Computed values

GGA-PBEsol gives orthorhombic Pb5S3SeTe (No. 44) a formation energy of -0.49 eV/atom.
SevenNet-0 (machine-learned potential) gives monoclinic Sc2Ni6Ge (scandium nickel germanide) (No. 12) a formation energy of -0.48 eV/atom.
rVV10 predicts that Hf2SnSSe5 (Cm) has a formation energy of -0.96 eV/atom.
r²SCAN predicts that triclinic BeCd4SeS4 (No. 1) has a formation energy of -0.84 eV/atom.
GGA-PBEsol gives hexagonal Fe3Al2Ge (iron aluminum germanide) (No. 194) a formation energy of -0.26 eV/atom.
SCAN predicts that orthorhombic Bi2SiO5 (No. 36) (remark: doubtful: it includes the strain energy of another functional's geometry) has a formation energy of -1.94 eV/atom.
r2SCAN+rVV10 predicts that orthorhombic BaTiO3 (barium titanium oxide) (No. 20) has a formation energy of -3.48 eV/atom. Experimentally, BaTiO3 (P4mm) has a formation enthalpy of -1659.8 kJ/mol (298 K).
MS0 gives rhombohedral Hf4Ti3C2N5 (No. 160) (remark: doubtful: it includes the strain energy of another functional's geometry) a formation energy of -1.55 eV/atom.
optB86b-vdW gives orthorhombic Hf2TiSnZn2N2 (No. 38) (remark: doubtful: it includes the strain energy of another functional's geometry) a formation energy of -0.53 eV/atom.
GGA-PBEsol predicts that monoclinic Ge3Te4 (No. 12) has a formation energy of -0.04 eV/atom.
PET-OMat-S (machine-learned potential) gives BaScSi (P4/nmm) a formation energy of -0.47 eV/atom.
SevenNet-l3i5+D3(BJ) (machine-learned potential) gives tetragonal MgBeSe2 (magnesium beryllium selenide) (No. 122) a formation energy of -0.98 eV/atom.
SevenNet-0+D3(BJ) (machine-learned potential) gives tetragonal LaLu3O4Bi4S8 (No. 107) a formation energy of -1.86 eV/atom.
r²SCAN predicts that hexagonal Ni3C (nickel carbide) (No. 182) has a formation energy of 0.05 eV/atom. In experiments on Ni3C (R-3c), the formation enthalpy is 9.2 kcal/mol (298 K).
GGA-PBEsol gives orthorhombic intermetallic IrSn3Pb (No. 39) a formation energy of -0.15 eV/atom.
PET-OMAD-S (machine-learned potential) predicts that orthorhombic Li2SnS2Se (No. 36) has a formation energy of -0.88 eV/atom.